Calculated properties

Crystal, Space group, System, Method, Remark, Result
Ru, P63/mmc, "under equibiaxial tensile strain in the (11-20) plane, relaxed along the normal", r²SCAN, past the first instability in r2SCAN, d(Ru–Ru) of the most stretched bond at a biaxial strain of 8% 2.837 Å; d(Ru–Ru) of the most stretched bond at a biaxial strain of 10% 2.888 Å; d(Ru–Ru) of the most stretched bond at a biaxial strain of 12% 2.938 Å; d(Ru–Ru) of the most stretched bond at a biaxial strain of 14% 2.982 Å; d(Ru–Ru) of the most stretched bond at a biaxial strain of 15% 3.006 Å; d(Ru–Ru) of the most stretched bond at a biaxial strain of 16% 2.913 Å
tetragonal rutile SnO2, -, "Cr replacing Sn, charge -1, spin 3/2, about D2h symmetry, nucleus: Sn with 6 O at 2.04 to 2.09 Å, 3.15 Å from the atom with the most spin, mean of 2 alike", HSE, -, Voronoi atomic spin population ρ 0.005 electrons; Ns↑ − Ns↓ in the atom's PAW sphere 0.007 electrons; site-projected net spin of p character (PAW sphere) 0.002 electrons
short-circuited capacitor of tetragonal P4mm PbZr0.5Ti0.5O3(001) with Ni-terminated NiAl(001) electrodes, -, "16 cation planes thick, ending in (Zr,Ti)O2 below and PbO above, ordered alloy, CsCl-type NiAl strained to fit the film, abrupt single-domain model", LDA on r2SCAN+rVV10 geometries, "not checked against measurements; carriers spilled into the film in r2SCAN+rVV10, so barriers and fields reflect a pinned band edge, not the interface", "average electron barrier of the two contacts, poled up minus poled down 0.23 eV"
interstitial H near the interface of pseudomorphic In0.5Ga0.5P on GaAs(001), -, "7.1 Å into the GaAs from interface 1, bonded to 1 As + 1 Ga at charge +1, bonded to 1 Ga at charge -1", HSE, one site in one model, "total spin magnetization in charge state +1 0.00 Bohr magnetons; distance from the H atom to its nearest bonded neighbor, As, in the +1 charge state 1.528 Å; IAO charge of the H atom, charge state +1 -0.05 e"
reaction Ir(MeCp)(chd)* → Ir(cyclo[CH2CHCHCHCHCH])(MeCp)* + H* on Ir(211) precovered with 1.6 (MeCp) per nm², -, "1.82 nm² cell, chd: 1,3-cyclohexadiene", harmonic transition-state theory on RPBE//rev-vdW-DF2, "may be too fast, as any rise to the separated fragments isn't counted", "log₁₀ of the reaction probability per gas-surface collision at 300 °C, without blocking by the layer -27.2"
C54 TiSi2 (113) twin boundary with Sn substituting for Si, -, "1.4 solute atoms per nm², with a the shortest axis and c the longest", RPBE, not checked against measurements, segregation energy from the same sort of site in bulk TiSi2 (negative if bound) at the most stable site -1.02 eV
the reaction NH3* → NH2* + H* on Rh(211) precovered with 1.7 acac per nm², -, "1.78 nm² cell, acac: acetylacetonate", RPBE//rev-vdW-DF2, not checked against measurements, "reaction energy relative to isolated adsorbed species, without coadsorbate interactions -0.05 eV"
H-covered Si(001)-2×1, -, "reaction CH3(g) + H* → CH4(g) (abstraction by a radical) at a surface Ge atom next to Ge, 2.36 nm² cell", transition-state theory on HSE06-D3(BJ)//r2SCAN+rVV10 with a ωB97M-V cluster correction, r2SCAN+rVV10 missed its lab check on barriers, common logarithm of the reaction rate in s⁻¹ per open site under 1 Torr of reactant gas at 400 °C 4.5; common logarithm of the reaction rate in s⁻¹ per open site under 1 Torr of reactant gas at 600 °C 4.6; common logarithm of the reaction rate in s⁻¹ per open site under 1 Torr of reactant gas at 800 °C 4.7; common logarithm of the reaction rate in s⁻¹ per open site under 1 Torr of reactant gas at 1000 °C 4.8
antiparallel bilayer of GaSe-type InTe midway between AbbA BaaB and AbbA CbbC stacking, -, "site order: bottom to top, uppercase = anion", optB86b-vdW, not checked against measurements; sensitive to the choice of valence shells, energy referenced to the AbbA BaaB stacking configuration 20.69 meV per unit cell; vertical separation between the closest atomic planes of neighboring layers 3.399 Å
"hydroxylated m-ZrO2(001) [7.5 bridging OH nm⁻², 7.5 OH nm⁻² → Cl]", -, "reaction OH(surface) + HCl(g) → Cl(surface) + H2O(g), A = 1.07 nm² per surface cell", rev-vdW-DF2//r2SCAN+rVV10, not checked against measurements, "avg. reaction energy, zero to current coverage 0.08 eV; mean ΔE_rxn from 5.6 nm⁻² up to this coverage 0.16 eV"
Si3H8* → SiH3SiH2SiH2* + H* on Co/Si-terminated CoSi(100) with 3.2 Me-amd per nm², -, "1.56 nm² cell, Me-amd: N,N'-dimethylacetamidinate", rev-vdW-DF2, this method missed its lab check on clean surfaces' barriers; the layer has a lower arrangement that the search missed, energy of the activated complex relative to the reactant in the gas phase -0.36 eV
wurtzite GaN, P63mc, "Na on Ga's site, charge -2, C3v symmetry", r²SCAN, -, mean separation of the defect's sodium atom from 4 neighbouring nitrogen atoms 2.190 Å; total spin moment m_spin 0 Bohr magnetons